Computed values

According to r2SCAN+rVV10, a surface O atom (bonded to Si, and to Ru of the adsorbate; accepting an H bond from O; 0.5 Å below the adsorbate-free surface's top heavy atom) beside the adsorbed product of the step O-Ru(EtCp)* + O3 → O-Ru(EtCpO3)* (earlier: Ru(EtCp)(dmpd) binds at O-H and loses dmpd as Hdmpd; dmpd = 2,4-dimethylpentadienyl) on SiO2(101) (α-cristobalite, single SiOH: 4.9 nm⁻²) (at a coverage of 0.61/nm²) (remark: the product may have lower forms) has a bonded O–Si distance of 1.60 Å, a length of the O-Ru bond to the adsorbed species of 2.03 Å and a H···acceptor distance of the hydrogen bond accepted from O of 2.09 Å.